| crystal | space group | case | method | remark | result |
|---|---|---|---|---|---|
| Zr at the coincidence interface of Mo(110) with two sheets of graphene | - | interfacial area of 1.12 nm² per solute, 16:22 surface-cell matching, rotated 6.2°, strains of -0.1% and -2.6% applied to the graphene | rev-vdW-DF2 | not checked against measurements; an idealized interface, with no sites tried inside the graphene | impurity segregation energy from substitutional solution in bulk molybdenum, energetically most favourable site (negative if bound) -1.64 eV |
| ScPtGa | Pnma, No. 62 | - | r²SCAN + Boltzmann transport | this method missed its lab check | phonon-limited electrical resistivity along a at 673 K 52.1 micro-ohm cm; b-axis phonon-limited resistivity at 673 K 61.6 micro-ohm cm; phonon-limited electrical resistivity along c at 673 K 97.1 micro-ohm cm; ρ$_{ph}$,avg at 673 K (average over directions) 65.6 micro-ohm cm |